1. TiMnGe [P-62m, No. 189], neutral Mn vacancy, μ_Mn at the Mn-rich limit: r2SCAN ΔE_f 1.48 eV
2. Bi2Ti4O11 [C2/m], neutral Bi vacancy, Bi-rich: r2SCAN ΔE_f 5.73 eV
3. ordered Cd0.5Zn0.5Te0.25Se0.75 [C2, No. 5], neutral Cd vacancy, μ_Cd at the Cd-rich limit: r2SCAN+rVV10 ΔE_f 3.19 eV
4. TaW7 [R-3m, No. 166], neutral W vacancy, 18h position, fractional coordinates 0.17, 0.83, 0.46, under tungsten-rich conditions: r2SCAN ΔE_f 4.14 eV
5. La6Cu2C [P2_1/c, No. 14], neutral Cu vacancy, μ_Cu at the Cu-rich limit: r2SCAN ΔE_f 0.62 eV
6. Ba4GaSbO8 [Cmmm, No. 65], neutral Ba vacancy, Wyckoff position 4j (0, 0.14, 0.5), Ba-rich limit: r2SCAN ΔE_f 8.72 eV
7. YAsS [Pnma, No. 62], neutral As vacancy, μ_As at the As-rich limit: r2SCAN ΔE_f 1.14 eV
8. rutile germania, neutral Ge vacancy, μ_Ge at the Ge-rich limit: r2SCAN ΔE_f 11.65 eV